Simulation summary

crystal; symmetry; system; method; remark; γ_surf [J/m^2]
LaRh2P2; P4/nmm; (100) surface, 10.4 Å film; DFT-HSE06; doubtful: it includes the strain energy of another functional's geometry; 1.07
BeP2; #92; (001) surface, d_slab = 12.7 Å; PET-OMat-S (machine-learned potential); -; 0.73